Computed values

DFT-r2SCAN predicts that Mo-for-Si substitution at the CSL interface of tetragonal WSi2(110) and TiN(111) (Ti-terminated) (substitution at the most open Si site, coverage one solute per 0.71 nm², 4 and 9 surface cells matched, relative rotation 0.2°, TiN strained 1.2% and 0.4%) (remark: not checked against measurements; an idealized interface, with no sites tried inside the TiN) has a segregation energy from a substitutional site in bulk WSi2 (negative if bound) of -2.32 eV. DFT-r2SCAN predicts that Cu_W substitutional defect at the coincidence-site interface of tetragonal-phase WSi2(110) and Ta-terminated WC-structured TaN(0001) (most compressed W site substituted (one solute per 0.71 nm²), 4:9 commensurate cells, misorientation 0.2°, TaN strains 3.1% and 2.3%) (remark: not checked against measurements; an idealized interface, with no sites tried inside the TaN) has a segregation energy from a substitutional site in bulk WSi2 (negative if bound) of -0.17 eV. RPBE gives Mo replacing W at the (114)[1-10] STGB in C11b WSi2 (0.82 nm² per solute atom) (remark: not checked against measurements) a segregation energy from a substitutional site in bulk WSi2 (negative if bound) (most stable site) of -0.04 eV.